PBEsol run on ZrRuCuZn (Pmmm, no. 47) finished: bulk modulus K = 165 GPa
PBEsol run on TaPt₂Ni (I4/mmm, no. 139) finished: bulk modulus K = 282 GPa
PBEsol run on Ca₃Se₂Te (P-3m1, no. 164) finished: bulk modulus K = 48 GPa
HSE12s run on In₄NPAs₂ (P-42m, no. 111) finished: bulk modulus K = 77 GPa
MACE-MPA-0 (machine-learned potential) run on BaCaAg4Si4 (Cmmm) finished: bulk modulus K = 69 GPa
PBEsol run on Ta₂CAs (R3m, no. 160) finished: bulk modulus K = 237 GPa
HSE06 run on Sc2GeN (P63/mmc) finished: bulk modulus K = 133 GPa
HSE06 run on Hf2ZrAl3 (Cmmm) finished: bulk modulus K = 113 GPa